When NbCrTe4 (P2/m) is calculated with r²SCAN+rVV10, the avg. Bader vol. (Cr) is 11.8 Å³, the avg. Bader vol. (Nb) is 15.4 Å³ and the avg. Bader vol. (Te) is 34.4 Å³. When Nb2UO6 (C2/m) is calculated with r²SCAN+U, the avg. Bader vol. (U) is 17.3 Å³, the avg. Bader vol. (Nb) is 10.1 Å³ and the avg. Bader vol. (O) is 13.6 Å³. When Ag6ScCa (C2/m) is calculated with r2SCAN meta-GGA, the avg. Bader vol. (Ca) is 12.8 Å³, the avg. Bader vol. (Sc) is 11.5 Å³ and the avg. Bader vol. (Ag) is 21.5 Å³. We ran r2SCAN meta-GGA on RuMgSi2 (Cmcm) and found that its avg. Bader vol. (Mg) is 5.4 Å³, its avg. Bader vol. (Ru) is 20.1 Å³ and its avg. Bader vol. (Si) is 16.3 Å³. When Ta2ZrScC4 (I4/mmm) is calculated with r2SCAN meta-GGA, the avg. Bader vol. (Sc) is 8.5 Å³, the avg. Bader vol. (Zr) is 10.6 Å³, the avg. Bader vol. (Ta) is 11.4 Å³ and the avg. Bader vol. (C) is 13.0 Å³. When AlYBaS4 (P21/m) is calculated with r²SCAN+rVV10, the avg. Bader vol. (Ba) is 26.7 Å³, the avg. Bader vol. (Y) is 14.9 Å³, the avg. Bader vol. (Al) is 4.7 Å³ and the avg. Bader vol. (S) is 31.3 Å³. We ran r2SCAN meta-GGA on AlMnNd3S7 (P63) and found that its avg. Bader vol. (Nd) is 18.9 Å³, its avg. Bader vol. (Mn) is 10.9 Å³, its avg. Bader vol. (Al) is 4.9 Å³ and its avg. Bader vol. (S) is 27.7 Å³. We ran r2SCAN meta-GGA on IrFr5O6 (C2/m) and found that its avg. Bader vol. (Fr) is 36.2 Å³, its avg. Bader vol. (Ir) is 10.6 Å³ and its avg. Bader vol. (O) is 15.0 Å³. When Al2Au2Ce (P4/nmm) is calculated with r2SCAN meta-GGA, the avg. Bader vol. (Ce) is 21.6 Å³, the avg. Bader vol. (Au) is 31.4 Å³ and the avg. Bader vol. (Al) is 8.8 Å³. When Cr2Ni9Al (P4/mmm) is calculated with r2SCAN meta-GGA, the avg. Bader vol. (Cr) is 9.7 Å³, the avg. Bader vol. (Ni) is 11.9 Å³ and the avg. Bader vol. (Al) is 5.0 Å³. We ran r2SCAN meta-GGA on VHf10Sb5 (I422) and found that its avg. Bader vol. (Hf) is 17.7 Å³, its avg. Bader vol. (V) is 17.7 Å³ and its avg. Bader vol. (Sb) is 28.7 Å³. We ran r2SCAN meta-GGA on ZnW4V5 (P4/mmm) and found that its avg. Bader vol. (V) is 10.5 Å³, its avg. Bader vol. (W) is 18.9 Å³ and its avg. Bader vol. (Zn) is 15.3 Å³.